DFT results

tin monotelluride (space group P6₃mc) by LDA -> lowest zone-centre optic mode frequency (negative when imaginary) 21.13 cm^-1
calcium zinc phosphide (CaZnP) (space group C2/m), +2% uniaxial strain along [010] by PBEsol -> E_strained − E_unstrained 1.787 meV atom⁻¹, σ (uniaxial, tension positive) 1.355 GPa